gaseous CoH(CO)4, name: tetracarbonylhydridocobalt
functional: binary-encounter-Bethe (BEB) theory on Hartree-Fock orbitals with an ωB97M-V threshold
remark: not checked against measurements; its ionization threshold is unsure; Hartree-Fock's electronic state may differ from DFT's
total ionisation cross section σ_ion for 10 eV electrons: 0.183 Å²
total ionisation cross section σ_ion for 12 eV electrons: 0.491 Å²
total ionisation cross section σ_ion for 15 eV electrons: 1.09 Å²
total ionisation cross section σ_ion for 20 eV electrons: 2.58 Å²
total ionisation cross section σ_ion for 30 eV electrons: 6.64 Å²
total ionisation cross section σ_ion for 50 eV electrons: 11.0 Å²

gaseous AsH2Ph, name: phenylarsine
functional: binary-encounter-Bethe (BEB) theory on Hartree-Fock orbitals with an ωB97M-V threshold
remark: not checked against measurements
total ionisation cross section σ_ion for 10 eV electrons: 0.309 Å²
total ionisation cross section σ_ion for 12 eV electrons: 1.41 Å²
total ionisation cross section σ_ion for 15 eV electrons: 3.37 Å²
total ionisation cross section σ_ion for 20 eV electrons: 7.06 Å²
total ionisation cross section σ_ion for 30 eV electrons: 12.3 Å²
total ionisation cross section σ_ion for 50 eV electrons: 16.4 Å²

gaseous AsCl2, name: arsenic dichloride
functional: binary-encounter-Bethe (BEB) theory on Hartree-Fock orbitals with an ωB97M-V threshold
remark: not checked against measurements
total ionisation cross section σ_ion for 10 eV electrons: 0.153 Å²
total ionisation cross section σ_ion for 12 eV electrons: 0.409 Å²
total ionisation cross section σ_ion for 15 eV electrons: 1.55 Å²
total ionisation cross section σ_ion for 20 eV electrons: 4.05 Å²
total ionisation cross section σ_ion for 30 eV electrons: 7.20 Å²
total ionisation cross section σ_ion for 50 eV electrons: 9.53 Å²

gaseous SBr, name: sulfur monobromide
functional: binary-encounter-Bethe (BEB) theory on Hartree-Fock orbitals with an ωB97M-V threshold
remark: not checked against measurements
total ionisation cross section σ_ion for 10 eV electrons: 0.0488 Å²
total ionisation cross section σ_ion for 12 eV electrons: 0.454 Å²
total ionisation cross section σ_ion for 15 eV electrons: 1.48 Å²
total ionisation cross section σ_ion for 20 eV electrons: 3.42 Å²
total ionisation cross section σ_ion for 30 eV electrons: 5.69 Å²
total ionisation cross section σ_ion for 50 eV electrons: 7.27 Å²